Simulation summary

| Compound | Space group | Case | Method | Remark | Result |
|---|---|---|---|---|---|
| low-density a-InGaZnO4 (ρ = 5.53 g/cm³) | - | O atom (neighbours Ga at 1.89 Å (which has 4 O), Ga at 1.90 Å (4 O), Ga at 1.97 Å (4 O); 3.83 Å from the defect) at an O vacancy (charge +2; the missing O was bonded to 2 In and 1 Ga; nearest metals In at 2.5 Å, Ga at 3.0 Å, In at 3.0 Å, Zn at 3.1 Å and In at 3.3 Å) | r2SCAN with half a core hole | such values missed their lab check; a learned potential made the glass | change in oxygen K-edge X-ray absorption onset energy from that of the same atom without the defect 0.80 eV; defect-induced shift of the same atom's O K-edge absorption centroid 0.08 eV |
| amorphous SiO2 with 4.1 OH per nm² | - | F atom (in CF2; bonded to C; one of 2 alike) of reacted CF2 (inserted into a surface Si-O bond), coverage 0.69 per nm² | r2SCAN ΔSCF on r2SCAN+rVV10 geometries | not checked against measurements; one small patch, and a learned potential made the glass; the surface is metastable, as it has a lower form; other products may be lower | F 1s XPS chemical shift referenced to the F atom bonded to C in the free CF2 molecule -3.18 eV; initial-state contribution to the fluorine 1s chemical shift from fluorine bonded to carbon in CF2 vapour -1.89 eV; electronic relaxation part of the fluorine 1s XPS shift, referenced to F attached to C in CF2 vapour -1.29 eV |
| lone Ir ad-atom on Rh(110) | - | - | DFT-PBEsol | functionals disagree on its spin | energy change for site exchange with a surface atom -0.403 eV |
| ZrCp(NMe2)3 adsorbed on fluorinated monoclinic HfO2(-111), with 18.3 F per nm² | - | coverage 0.76 per nm², intact | r2SCAN+rVV10 | partly dissociated, with a bond stretched by over 18%; the surface is metastable, as it has a lower form; a bond of the surface opens | adsorbate net charge from Bader analysis 0.35 e; vacuum level shift ΔE_vac due to adsorption -2.04 eV |
| reactant complex (RC) for the ligand-exchange reaction MoBr4 + AlH(CH3)2 → MoHBr3 + Al(CH3)2Br in the gas phase | - | multiplicity = 3 | r2SCAN-D4//ωB97X-D3(BJ) | not checked against measurements | ΔH(298 K) relative to separated reactants -35.2 kJ/mol |
| a-Si3N4 with 4.3 NH2/nm² and 4.3 NH/nm² | - | reaction N-H* + HfCl4 → N-HfCl3* + HCl at a full inhibitor layer of benzotriazole (bound by benzotriazole + NH2* → C6H4N3* + NH3; 3.4 per nm²), 10 Pa gas pressure, 1.16 nm² cell | transition-state theory on HSE06-D3(BJ)//r2SCAN+rVV10 | not checked against measurements; from a constrained structure, not a true saddle; its edge-sharing tetrahedra may be unusually reactive; one patch of a glass that a learned potential made; the slab has a lower form; with estimated vibrations | common logarithm of the net per-site reaction rate in s⁻¹ at 150 °C, competition from other reactions ignored -16.7; common logarithm of the net per-site reaction rate in s⁻¹ at 250 °C, competition from other reactions ignored -13.8; common logarithm of the net per-site reaction rate in s⁻¹ at 350 °C, competition from other reactions ignored -11.9 |
| H loss from adsorbed NH3 to give NH2* and H* on Ru(0001) after preadsorption of 1.3 C5H5 per nm² | - | periodic surface cell of 1.59 square nanometres | RPBE//rev-vdW-DF2 | any barrier to entering the layer is left out | Ea,app (from the gas-phase reactant) 0.83 eV |
| gaseous CBr3I | - | name: tribromoiodomethane | ωB97X-D3(BJ) | - | zero-point energy 0.199 eV; harmonic frequency of the softest vibrational mode 116 1/cm; maximum harmonic vibrational wavenumber 732 1/cm |
| bixbyite In2O3 | Ia-3, no. 206 | substitutional Al on the In site (Al_{In}), S6 site of the In sublattice, net charge +2, ignoring scattering by free electrons and holes | HSE06 (partly with r2SCAN force constants) + T-matrix and Boltzmann transport | the same calculation in r2SCAN missed its lab check on dopants that give free carriers; the defect's scattering is probably a little low; rough, as an atom is too loosely held to be harmonic | number density of defects degrading the 300 K lattice thermal conductivity by 10% 7.4e+18 per cm³; number density of defects degrading the 300 K lattice thermal conductivity by 50% 1.6e+20 per cm³ |
| wurtzite Al0.67Sc0.33N alloyed with In at 16.7% of the cation sites | - | zero stress, one Al24Sc16In8N48 special quasirandom structure (SQS) | r2SCAN+rVV10 | not checked against measurements | unit-cell edge length a 3.327 Å; lattice parameter c 5.137 Å |
| O-covered Mo(110) (0.50 ML, threefold sites, 2×1) | - | C atom (bonded to H and 2 C; one of 5 alike) of intact adsorbed aniline, adsorbate coverage of 0.89 per nm² | r2SCAN+rVV10 | - | bonded C–H distance 1.08 Å; r(C-C) 1.39 Å; height relative to the topmost heavy atom of the surface before adsorption 3.1 Å |
| W | Im-3m, no. 229 | vacancy-mediated jump of one Re solute atom into an adjacent vacant W site, hop length 2.74 Å, hop vector (0.5, 0.5, 0.5) in units of the lattice vectors a, b, c | LAK + a wind-force scattering model | the same calculation in r2SCAN missed its lab check; the calculated sign isn't robust; its sign is often wrong in transition metals | electron-wind coefficient K = Z*_wind ρ for current along the jump (negative for a push along the electron flow) -92 μΩ cm |